Simulation summary

r2SCAN on r2SCAN+rVV10 geometries predicts that an O atom (bonded to C, and to Ge of the surface; accepting an H bond from O) of intact adsorbed hexafluoroacetylacetone (enol) on bare (100)-oriented germanium surface with asymmetric dimers in a primitive (2×2) pattern (coverage = 0.78/nm2) has a Bader charge of O (ground state) of -1.20 e, a Bader charge of O (with the core hole, counting its charge) of -0.73 e and an adsorbate's gain of Bader electrons with the core hole (which overstates the charge transfer) of 0.35. ωB97X-D3(BJ) gives the gas-phase ligand exchange Co(Me-amd)2 + Al(CH3)3 → Co(Me-amd)(CH3) + Al(Me-amd)(CH3)2 (Me-amd: N,N'-dimethylacetamidinate) a transition-state entropy at 298 K and 1 bar (relative to the separated reactants, quartet path, step 1 of 2) of -199.2 J/(mol K) and a zero-point contribution to the transition-state enthalpy (relative to the separated reactants, quartet path, step 1 of 2) of 8.1 kJ/mol. r2SCAN+rVV10 predicts that one C atom on free-standing monolayer h-BN with a four-atom hole (one N and its three neighbours) whose 6 rim atoms each carry one H (remark: not checked against measurements; roughly relaxed, and needn't be a minimum or a saddle) has an energy relative to the free atom (held at the neck of the widest channel) of -0.02 eV. r2SCAN meta-GGA predicts that an O atom (bonded to 1 In and 2 Ga; 2.21 Å from the defect) at an O vacancy (charge +2; the missing O was bonded to 1 In and 2 Ga; nearest metals Ga at 1.9 Å, Ga at 2.3 Å, In at 2.5 Å, In at 3.0 Å and Ga at 3.2 Å) in amorphous In-Ga-Zn oxide (In:Ga:Zn = 2:3:1) (remark: such values missed their lab check; a learned potential made the glass) has a quadrupole coupling C_Q of ¹⁷O of 5.54 MHz and a field-gradient asymmetry η of 0.62. B3LYP-D4/C-PCM predicts that INT2 of the aqueous acid hydrolysis of the Ge–O bond in the Ge(OH)3–OGe(OH)3 cluster (GeO2 model) with H3O⁺ (4 further explicit waters, etchant at 1 mol/L, associative path; at this point: adduct) has a Ge-O distance (bond to the leaving group) of 1.996 Å. ωB97M-V/SMD//B3LYP-D4 with no outer waters and a literature proton hydration energy gives H⁺ release from aqueous [Ca(C4H5O6)(H2O)7]⁺ yielding dissolved [Ca(C4H4O6)(H2O)5] plus 2 H2O (ligand, in any protonation state: L-tartrate) (remark: this method missed its lab check; the method's mean absolute error on like measurements is 4.1 log units) a pKa at 25 °C of -1.4 and a standard Gibbs energy of reaction at 25 °C of -8.0 kJ/mol. RPBE predicts that solute As at a Σ = 3 (110) twist boundary in BCC Mo (solute concentration at the boundary of 1 atom/0.84 nm²) (remark: only its sign in r2SCAN was checked against measurements) has a Rice-Wang change in the work of separation per solute atom (negative if embrittling) (solute at its most stable site on either fracture surface) of -2.26 eV. PBE0-D3(BJ)//ωB97X-D3(BJ) predicts that the gas-phase oxidative addition WCp2 + HF → WHCp2F (remark: the same calculation in ωB97M-V missed its lab check on transition metals' reaction enthalpies; strong spin-orbit coupling is left out) has a reaction enthalpy at 298 K of -178.8 kJ/mol.